SnPbGe2Te6 in P312; optB86b-vdW; ΔEf -0.14 eV per atom
AsFe3Pt3Sb2 in P-6, lattice parameters set to Fe3Ni3Sb2As values; r2SCAN; density of states N(E) averaged over approximately EF ± 0.2 eV 0.477 states/eV per atom; spin polarisation of the electronic states near the Fermi level -23.36 %; largest single-site spin moment (m_max) 2.737 μ_B
ordered Mg0.2Cd0.8Se0.2Te0.8 in Imm2; HSE06; computed Eg^dir 1.654 eV
PTa in I4_1md, ε_biax = -0.8% in the (001) plane; Hartree-Fock+SOC; volume 16.2 Å^3/atom
MgMo2O4 in Fd-3m, at p = 9 GPa; PET-OMAD-S (machine-learned potential); volume 10.5 Å^3/atom
CuRu5 in P-6m2; r2SCAN+rVV10; volume 13.2 Å^3/atom
Hf2RuN3 in Immm; PET-MAD-S 1.6 (machine-learned potential) (remark: without LO-TO splitting); highest Γ-point phonon frequency 563 cm-1
cubic perovskite Cl3CsMg in Pm-3m; r2SCAN+D3(BJ)-ATM; average electronic part of the relative permittivity 2.877; n_avg (long-wavelength limit, mean over directions) 1.696; birefringence (ne − no) 0.000
Cu2CdPbS2Se2 in C2, +2.4% shear strain between [010] and [100]; r2SCAN; density of states N(E) averaged over approximately EF ± 0.2 eV 0.221 states/eV per atom; strain energy Es 1.155 meV/atom; shear stress τ 0.653 GPa
Au2Mn in I4/mmm; r2SCAN (remark: doubtful); average Fermi velocity 8.643 10⁵ m/s
Al7P4Sb3 in R3m; PBEsol (remark: doubtful); c-axis phonon thermal conductivity κph at T = 300 K 9.430 W/m-K
CH4 in C2/c, at 4 GPa; HSE06+D3; maximum first-shell H–neighbour separation r_max 1.085 angstrom; relative change in volume ΔV/V0 -28.86 %
Hf2N in I4_1/amd; HSE12s; density of states N(E) averaged over approximately EF ± 0.2 eV 0.344 states/eV per atom
Y2SnSe4 in C2/m; LDA (remark: without LO-TO splitting); highest Γ-point phonon frequency 214 cm-1
AlO6ScW in P-31c; PBEsol (remark: without LO-TO splitting); highest Γ-point phonon frequency 812 cm-1
Nb2GeC MAX phase in P63/mmc; PET-OMat-S (machine-learned potential) (remark: without LO-TO splitting); highest Γ-point phonon frequency 597 cm-1